Crystal & Space group & Case & Method & Remark & Result \\
\hline
Pd₆Cu₂B & Fm3̄m, cubic & - & WC & - & DOS within ~0.2 eV of EF 0.627 states/eV per atom \\
Cu₄SnGeTe₆ & Cm, monoclinic & - & HSE06 hybrid DFT & - & DOS within ~0.4 eV of EF 0.075 states/eV per atom \\
LaAuO₃ & Ama2, orthorhombic & on the lattice of LaCuO3 & HSE06+BSE & doubtful & ground-state direct-exciton binding energy 1.166 eV; lowest dipole-allowed exciton energy 3.219 eV \\
CrNi₂ & Pnma, orthorhombic & - & DFT (PBEsol) & - & DOS within ~0.4 eV of EF 1.258 states/eV per atom; Hill shear modulus 100.8 GPa; Hill-averaged Young's modulus 267.5 GPa; νH 0.327; polycrystalline longitudinal elastic wave velocity vl 6.641 km s⁻¹; isotropic aggregate VS 3.364 km s⁻¹ \\